Computed values

Formula  Symmetry  Case  Method  Remark  Result
hydroxylated monoclinic HfO2(-111) with terminal and bridging OH densities of 2.3 and 2.3 nm⁻² respectively  -  band of the S-C stretch of CH2 bonded to C and S (one mode per cell) at the reacting site after the step OH* + EtSH → SEt* + H2O, 1.3 nm² supercell  rev-vdW-DF2  the product may have lower forms  mean length of the stretching bonds 1.839 Å
clean GaAs(001)-c(4×4)β, strained by −3.0% in its plane  -  neutral In atom on Ga's site, surface cell area 1.20 nm²  rev-vdW-DF2//r²SCAN+rVV10  r2SCAN+rVV10 missed its lab check  segregation energy from the ninth atomic layer to the third atomic layer (negative if favourable) -0.21 eV; segregation energy from the ninth atomic layer to the fifth atomic layer (negative if favourable) -0.04 eV; segregation energy from the ninth atomic layer to the seventh atomic layer (negative if favourable) -0.03 eV
the first transition state in the aqueous cleavage of the Zr-N bond of ZrF3-NHZr(OH)3 (a cluster model of the oxidised surface of a nitride of Zr) by HF  -  3 further explicit waters, etchant at 1 mol/L, a path on which the metal first binds the new group; at this point: Zr-F forms  ωB97M-V/SMD//B3LYP-D4  -  Zr-N Wiberg bond order (bond to the leaving group) 0.44; Zr-F Wiberg bond order (forming bond) 0.06
Mg at the Σ27 (115) symmetric tilt grain boundary (tilt axis [1-10]) in fcc Cu  -  Cu substitutional site, 1.0 Å off the boundary plane, 1 solute/1.00 nm²  r2SCAN  this method missed its lab check  segregation energy from a substitutional site in bulk Cu (negative if bound) -0.27 eV
clean β-Ga2O3(010) surface  -  etch step *GaBr2 + HBr(g) → *GaBr2-Br + H (on 1 O) (HBr splitting its H-Br bond; once the site has reacted with 2 HBr), 1.37 nm² supercell  HSE06-D3(BJ)//r²SCAN+rVV10  the surface is metastable, as it has a lower form  calculated gap of the thin slab with its surface states (before the step) 3.08 eV; highest occupied level of the slab (before the step, relative to vacuum) -7.26 eV; lowest unoccupied level of the slab (before the step, relative to vacuum) -4.18 eV
cubic yttrium oxide  #206  oxygen monovacancy complexed with the hydrogen interstitial, charge +1, C1 symmetry, local vibrational mode: the 3rd highest of 3  RPBE at r²SCAN's lattice  the H fills the vacancy  harmonic wavenumber 852 cm-1
CoCp2 adsorbed on bare MgO(100)  -  adsorbed as the whole molecule, 0.71 per square nanometre  r²SCAN+rVV10  -  deformation energy of the surface 0.03 eV; deformation energy of the adsorbate 0.00 eV; interaction energy of the deformed adsorbate and surface -0.60 eV; nonlocal dispersion term of the adsorption energy -0.34 eV
hydroxylated α-cristobalite SiO2(101) (single silanols, 4.9 OH/nm²)  -  band of the O-H stretch of hydrogen-bonded OH bonded to Ge (the lower in wavenumber of 2 such; one mode per cell) at the reacting site after the step Ge-O-H* + Hf(NMe2)4 → Ge-O-Hf(NMe2)3* + HNMe2 (earlier: GeCl4 binds at O-H and loses Cl as HCl, then H2O replaces the grafted group's Cl with OH, releasing HCl (three times)), 1.6 nm² supercell  r²SCAN+rVV10  not checked against measurements; the product may have lower forms  infrared intensity (per cell, field normal to the surface) 160 km/mol
interstitial hydrogen near the interface between Al2O3 and Si(001)  -  0.0 Å into the amorphous Al2O3 from interface 2, the lower (001) face of Si against Al2O3, bonded to 1 Si at charge +1, bonded to 1 Si at charge -1  HSE06  one site in one model  net spin moment (charge state -1) 0.00 μB; length of the H atom's shortest bond, to Si (charge state -1) 1.503 Å; intrinsic atomic orbital (IAO) charge of the H atom (charge state -1) -0.17 e
Ru(CO)2 on Ru(0001) with 3.9 preadsorbed N atoms per nm²  -  1.02 nm² surface supercell  rev-vdW-DF2  this method missed its lab check on clean surfaces; a ligand is bound by another atom than usual; the search may have missed a lower arrangement of the layer  change in adsorption energy from the clean surface (positive if weaker) 0.52 eV
Ti5Si3  P63/mcm  Sb on Ti's site, the lowest of the inequivalent sites, rich limits set by the pure elements or spontaneous vacancies, ignoring other compounds  optB86b-vdW on r²SCAN geometries  not checked against measurements  solution energy (Ti-rich, Sb from bulk Sb) 2.63 eV; solution energy (Si-rich, Sb from bulk Sb) 1.39 eV
ferroelectric Pca2_1 ZrO2(001) film sandwiched between Mo(110) electrodes under short-circuit conditions  -  10 cation planes thick, bcc Mo strained to fit the film, abrupt single-domain model, polarization counted from cubic fluorite, at the interface that the polarization points away from  r²SCAN+rVV10  not checked against measurements  areal density of contacts from the film's O to the electrode's Mo 18.8 per nm²; shortest length of contacts from the film's O to the electrode's Mo 2.06 Å; mean length of contacts from the film's O to the electrode's Mo 2.18 Å; areal density of contacts from the film's Zr to the electrode's Mo 26.3 per nm²; shortest length of contacts from the film's Zr to the electrode's Mo 2.94 Å; mean length of contacts from the film's Zr to the electrode's Mo 3.42 Å
bare (100)-oriented germanium surface with asymmetric dimers in a primitive (2×2) pattern  -  Si atom (in Cl3Si; bonded to 3 Cl, and to Ge of the surface) of the adsorbed product of the step SiCl3* → SiCl2* + Cl* (earlier: Si2Cl6 dissociates at its bond to SiCl3; SiCl3 = trichlorosilyl), adsorption density 0.78 nm⁻²  HSE06 ΔSCF on r²SCAN+rVV10 geometries  not checked against measurements; the product may have lower forms  core-level Si 2p3/2 binding-energy shift (relative to Si bonded to 3 Cl and Si in gaseous Si2Cl6) -2.20 eV
(111) surface of silicon with every outermost atom terminated by a single hydrogen atom  -  etch step (*Si)3Si• + ClF3(g) → (*Si)3SiF + ClF2(g) (the dangling bond taking F from ClF3), 1.15 nm² supercell  rev-vdW-DF2//r²SCAN+rVV10  not checked against measurements; a structure isn't fully relaxed; other bonds change too  reaction energy (from the separated reactants to the separated products) -3.60 eV
clean (100)-oriented TiN surface  -  N atom (in C2H6N; bonded to 2 C, and to Ti of the surface) of the adsorbed product of the step ZrCp(NMe2)3 → Zr(C5H5)(NMe2)2* + NMe2*, adsorption density 0.86 nm⁻²  r²SCAN ΔSCF on r²SCAN+rVV10 geometries  not checked against measurements; the program warned about the relaxation's electronic state; the product may have lower forms  initial-state part of the N 1s shift (relative to N bonded to 2 C and Zr in gaseous ZrCp(NMe2)3, a mean over 3 such atoms, after adding the adsorbate-free surface's work function) -0.23 eV
non-crystalline In-Ga oxide of metal composition In:Ga = 3:1  -  In atom (bonded to 6 O; 2.59 Å from the defect) at interstitial H (charge -1; as a hydroxyl; nearest metals In at 2.6 Å, In at 2.6 Å, In at 3.0 Å, In at 3.0 Å and Ga at 3.2 Å)  LAK on r²SCAN geometries  such values missed their lab check, which had only other elements; a learned potential made the glass; it may ionize in a larger cell; metals trap two of the electrons, and in HSE06 such forms are almost never as stable as charge +1; includes a lasting rearrangement of the glass  quadrupole coupling C_Q of ¹¹⁵In 190 MHz